crystal	symmetry	system	theory	remark	result
ordered MgSe0.25S0.25Te0.5	Aem2, no. 39	-	PBEsol	-	arithmetic mean of the Voigt and Reuss shear moduli 13.88 GPa; modulus of elasticity (Hill average) 37.66 GPa; VRH Poisson's ratio 0.357; longitudinal wave velocity of the polycrystalline aggregate 4.293 km/s; transverse elastic wave velocity in the polycrystal 2.026 km/s
Al6 Co1 Ni1 Pt2	P3m1, no. 156	-	MACE-MPA-0 (machine-learned potential)	-	arithmetic mean of the Voigt and Reuss shear moduli 72.92 GPa; modulus of elasticity (Hill average) 188.8 GPa; stiffness matrix element C11 230.7 GPa; stiffness matrix element C12 96.67 GPa; stiffness matrix element C13 114.2 GPa; stiffness matrix element C33 277.2 GPa
tetragonal BaWO4	-	initially C2/c	r2SCAN	doubtful: a label or description may not fit the structure that was computed	arithmetic mean of the Voigt and Reuss shear moduli 26.13 GPa; modulus of elasticity (Hill average) 68.94 GPa; stiffness matrix element C11 99.30 GPa; stiffness matrix element C12 58.32 GPa; stiffness matrix element C13 44.27 GPa
Ag1 Ca1 Pt4	F-43m, no. 216	-	PBEsol	-	arithmetic mean of the Voigt and Reuss shear moduli 76.31 GPa; modulus of elasticity (Hill average) 199.6 GPa; stiffness matrix element C11 249.4 GPa; stiffness matrix element C12 134.4 GPa; stiffness matrix element C44 92.28 GPa; VRH Poisson's ratio 0.307